Simulation summary

## HfO2 [Pca21], interstitial He, in the lowest form on its migration path
HSE06 results
remark: a rival form or path lies close; not checked against measurements
lowest principal value of the force dipole tensor at defect charge q = 0 (positive when it dilates the crystal): 4.3 eV
median of the three elastic dipole tensor eigenvalues for the defect with charge 0 (positive when the crystal tends to expand): 5.9 eV
largest eigenvalue of the defect force-dipole tensor at charge 0 (positive when the defect expands the lattice): 7.7 eV

## reaction Ti(CH3)* + H* → Ti* + CH4* on Si-terminated C54-TiSi2(111)
r2SCAN+rVV10//rev-vdW-DF2 results
remark: the same calculation in rev-vdW-DF2 missed its lab check; the saddle is only one stage's, and another may be higher; DFT didn't follow the whole path
activation barrier from reactants adsorbed at infinite separation: 0.42 eV